First-principles data

| crystal | symmetry | system | method | mean separation of the defect's aluminum atom from 4 neighbouring oxygen atoms [Å] |
|---|---|---|---|---|
| hexagonal La2O3 | P-3m1 | Al on La's site next to Hf on La's site, charge +1, C1 but nearly Cs symmetry | RPBE at r²SCAN's lattice | 1.817 |